DFT (PBEsol) predicts that MgLaYAl (F-43m) has a density of states within about 0.2 eV of the Fermi level of 0.701 states/eV per atom, a mean Fermi velocity of 2.733 10⁵ m/s, a shear modulus (Hill average) of 32.50 GPa, a Young's modulus (Hill average) of 80.35 GPa, an elastic constant C11 of 71.77 GPa and an elastic constant C12 of 40.24 GPa. SCAN predicts that the sodium gold titanium telluride NaAu3TiTe4 (P-43m, #215) (remark: doubtful: it includes the strain energy of another functional's geometry) has an energy of formation of -0.52 eV per atom. vdW-DF2 gives IST (Immm, #71) (P = 2 GPa) a density of states within about 0.2 eV of the Fermi level of 0.366 states/eV per atom. SCAN gives Ge3Si2C (P3m1, #156) ((10-10)-plane biaxial strain: +1%) a density of states within about 0.2 eV of the Fermi level of 0.068 states/eV per atom. DFT (r2SCAN) predicts that the magnesium cadmium sulfide Mg2Cd3S5 (Imm2, #44) ((100)-plane biaxial strain: +2%) has a static permittivity of 8.1. DFT (LDA) gives L12 MnNi3 (Pm-3m, #221) (constrained to the Ni3Pd lattice) a net moment of 1.10 μB per atom. Experiment gives unstrained MnNi3 (Cu3Au type (L1_2), Pm-3m) a saturation moment per atom of 1.02 μB. PBEsol on HSE06 bands + SOC predicts that cubic sodium antimonide has an electron mobility at 300 K (mean over directions) of 749.0 cm²/(V s), an electron mobility at 300 K (in the strained plane, on average) of 749.0 cm²/(V s), an electron mobility at 300 K (normal to the strained plane) of 749.0 cm²/(V s), a hole mobility at 300 K (mean over directions) of 22.69 cm²/(V s), a hole mobility at 300 K (in the strained plane, on average) of 22.69 cm²/(V s) and a hole mobility at 300 K (normal to the strained plane) of 22.69 cm²/(V s). hybrid DFT (HSE06) gives the yttrium lutetium boride Y3LuB4 (Cm, #8) ((001)-plane biaxial strain: +1.6%) (remark: without LO-TO splitting) a top optical phonon of 865 cm⁻¹.